Calculated properties

Task: estimate the PBEsol result for stannite Cu2ZnGeS4 [I-42m] (-1% biaxial strain in the (001) plane).
Answer: volume 18 Å³/atom

Task: estimate the AM05 result for K2TlPO4 [Imm2] (remark: doubtful).
Answer: hole mass (harmonic mean over directions) 1.376 m_e

Q: What does HSE06 give for CdSn2Se2Te [P3m1] (+1.5% biaxial strain in the (0001) plane)?
A: The calculated band gap is 0.2 eV.

Q: What does MACE-MPA-0 (machine-learned potential) give for LaAuCdGe2 [I-4m2]?
A: The elastic constant C44 is 17.56 GPa, the Poisson's ratio (Hill average) is 0.351, the longitudinal speed of sound in a polycrystal is 3.487 km/s, the transverse speed of sound in a polycrystal is 1.669 km/s and the elastic Debye temperature is 199.2 K.